Simulation summary

At the r2SCAN meta-GGA level, ScNb2C3 (space group P-3m1, No. 164) shows a bulk modulus of 259 GPa.

At the r2SCAN+rVV10 level, BiRuO5 (space group P1, No. 1) shows a largest atomic moment of 0.43 μB, a magnetisation of 0.00 T and a lead of parallel spins over the best other order of -4 meV per magnetic atom.